Computed values

gas-phase reaction Ru(cyclo[CHCHCHCHN])(EtCp) + Si(OH)4 → Ru(cyclo[CHCHCHCHN])(OSi(OH)3) + EtCpH, second reactant: a molecular model of a silanol, in a model with no Si-H; surface modeled: silica; EtCpH: 1-ethylcyclopentadiene
functional: r2SCAN-D4//ωB97X-D3(BJ)
remark: not checked against measurements; the saddle lies below the separated products
activation enthalpy ΔH‡ at 298 K for the singlet pathway from isolated reactants: 138.2 kJ mol⁻¹